Computed values

Zn5Se4Te (I-4m2) by DFT (PBE) -> theoretical smallest direct gap 0.906 eV
Ga2Cd2O5 (P-3m1), external pressure of 2 GPa by PBE0@PBE -> theoretical smallest direct gap 2.833 eV